Calculated properties

GW (G0W0@PBE) run on AlNbO4 [No. 115] finished: theoretical bandgap = 3.5 eV